DFT (r2SCAN) gives a neutral P antisite on the Ta site (P$_{Ta}$) in TaNb$_{3}$P$_{4}$ (C2, #5) (vs. pure elements, 32 atoms/cell) a formation energy of 4.66 eV.